Computed values

[DD-r2SCANH] Mg2Ba2P2O [I4/mmm, #139]: theoretical Eg^dir = 1.368 eV
[vdW-DF3-opt2] VRhZn [P4/nmm], -3% biaxial strain in the (001) plane: lowest zone-center optical phonon frequency (negative if imaginary) = 73.99 cm^-1
[GGA-PBEsol] BiCaBO4 [C2/m, #12]: heat of formation = -2.2 eV per atom
[PBEsol+DMFT] NbS2 [R-3m, #166]: long-time d-shell moment in the paramagnet (maximum over sites) = 0.156 μB, largest instantaneous d-shell magnetic moment = 1.675 μB, quasiparticle mass enhancement factor m*/mb = 1.115